Computed values

r²SCAN+rVV10 gives KSbTe2 (R-3m) a volumetric mass density of 4.93 g/cm3, an E_compound − E_competing phases of -12 meV per atom and a cohesive energy Ec of 2.79 eV per atom. r2SCAN predicts that orthorhombic PbSnO4 (Cmmm) has a volumetric mass density of 8.27 g/cm3 and a cohesive energy Ec of 4.31 eV per atom. r²SCAN+rVV10 gives TlCdCl3 (Pnma) a volumetric mass density of 5.31 g/cm3, an E_compound − E_competing phases of 26 meV per atom and a cohesive energy Ec of 2.88 eV per atom. Measurements on TlCdCl3 (phase not stated) find a density of 5.31 g/cm³. r2SCAN predicts that BaZnO2 (Pnma) has a volumetric mass density of 6.15 g/cm3 and a cohesive energy Ec of 4.50 eV per atom. r2SCAN gives orthorhombic Y2AlSi2 (Immm) a volumetric mass density of 4.26 g/cm3, an E_compound − E_competing phases of -7 meV per atom, a cohesive energy Ec of 5.01 eV per atom and a DOS(EF) of 0.47 per eV per atom. r²SCAN+rVV10 predicts that tetragonal LiInZr2S6 (I4_1/amd) has a volumetric mass density of 3.70 g/cm3, an E_compound − E_competing phases of 27 meV per atom and a cohesive energy Ec of 4.97 eV per atom. r²SCAN+rVV10 predicts that orthorhombic Ru3GaAs2 (Pnma) has a volumetric mass density of 9.85 g/cm3, an E_compound − E_competing phases of 65 meV per atom, a cohesive energy Ec of 5.16 eV per atom and a DOS(EF) of 0.50 per eV per atom. LDA gives cubic Zr3TaC4 (Pm-3m) a volumetric mass density of 8.71 g/cm3, an E_compound − E_competing phases of 24 meV per atom and a DOS(EF) of 0.22 per eV per atom. r²SCAN+rVV10 predicts that rhombohedral KBa7Sb3Te3 (R3) has a volumetric mass density of 5.12 g/cm3, an E_compound − E_competing phases of 15 meV per atom and a cohesive energy Ec of 3.92 eV per atom. r2SCAN predicts that cubic Pr4NiSb4 (P-43m) has a volumetric mass density of 6.77 g/cm3, an E_compound − E_competing phases of 27 meV per atom and a DOS(EF) of 0.17 per eV per atom. r²SCAN+rVV10 predicts that monoclinic K2HfTe3 (C2/m) has a volumetric mass density of 5.15 g/cm3, an E_compound − E_competing phases of -31 meV per atom and a cohesive energy Ec of 3.85 eV per atom. r²SCAN+rVV10 predicts that rhombohedral NiCoCrNbO6 (R-3) has a volumetric mass density of 5.80 g/cm3, an E_compound − E_competing phases of 49 meV per atom and a cohesive energy Ec of 5.87 eV per atom. r²SCAN+rVV10 gives orthorhombic LiGaSe2 (Pna2_1) a volumetric mass density of 4.22 g/cm3, an E_compound − E_competing phases of -73 meV per atom and a cohesive energy Ec of 3.55 eV per atom. When it is measured, the density is 4.24 g/cm³ (single crystal, calculated from X-ray cell). r²SCAN+rVV10 gives triclinic Cs7In7Al2S16 (P1) a volumetric mass density of 3.96 g/cm3, an E_compound − E_competing phases of 19 meV per atom and a cohesive energy Ec of 3.74 eV per atom. r2SCAN predicts that orthorhombic OsIr (Pmma) has a volumetric mass density of 22.52 g/cm3, an E_compound − E_competing phases of 37 meV per atom, a cohesive energy Ec of 7.60 eV per atom and a DOS(EF) of 0.77 per eV per atom. r²SCAN+rVV10 predicts that monoclinic TcGa31Sn8Sb16Te7I (Cm) has a volumetric mass density of 5.53 g/cm3, an E_compound − E_competing phases of 92 meV per atom and a cohesive energy Ec of 3.13 eV per atom. r2SCAN predicts that cubic MoSi (P2_13) has a volumetric mass density of 7.18 g/cm3, a cohesive energy Ec of 5.46 eV per atom and a DOS(EF) of 0.614 per eV per atom. r²SCAN+rVV10 gives tetragonal Ag39Te4 (P-42m) a volumetric mass density of 9.61 g/cm3, an E_compound − E_competing phases of 41 meV per atom, a cohesive energy Ec of 3.09 eV per atom and a DOS(EF) of 0.35 per eV per atom. r2SCAN predicts that V9Ru3Au4 (P4mm) has a volumetric mass density of 11.14 g/cm3, an E_compound − E_competing phases of 102 meV per atom, a cohesive energy Ec of 4.85 eV per atom and a DOS(EF) of 0.59 per eV per atom. r²SCAN+U+rVV10 predicts that monoclinic Cu3Mn2TaO6 (C2/m) has a volumetric mass density of 6.35 g/cm3 and an E_compound − E_competing phases of 85 meV per atom. r2SCAN predicts that orthorhombic Sc3Mn4Fe14In4Sn14 (Amm2) has a volumetric mass density of 7.96 g/cm3, an E_compound − E_competing phases of 21 meV per atom, a cohesive energy Ec of 3.84 eV per atom and a DOS(EF) of 0.41 per eV per atom. r2SCAN predicts that cubic ordered RhGa0.5Al0.5 (Fm-3m) has a volumetric mass density of 9.41 g/cm3, an E_compound − E_competing phases of 2 meV per atom, a cohesive energy Ec of 5.27 eV per atom and a DOS(EF) of 0.25 per eV per atom. r2SCAN gives triclinic ordered Mn3Fe2Ge2.5Si0.5 (P1) a volumetric mass density of 7.36 g/cm3, an E_compound − E_competing phases of 42 meV per atom, a cohesive energy Ec of 4.03 eV per atom and a DOS(EF) of 0.44 per eV per atom. r²SCAN+U predicts that tetragonal FeMo2O4 (I4_1/amd) has a volumetric mass density of 6.07 g/cm3 and an E_compound − E_competing phases of -12 meV per atom.